Computed values

At the r²SCAN level, kesterite BeCu₂SnSe₄ shows a lattice parameter a of 5.598 Å and a unit cell dimension c of 11.01 Å.

According to GGA-PBEsol, a neutral Ir_Fe center in WFeIr₆ (P4/mmm, no. 123) (cell size N_atoms = 32) has an average outward displacement of the defect's nearest neighbors of 0.007 Å and a largest atomic shift in the host crystal of 0.007 Å.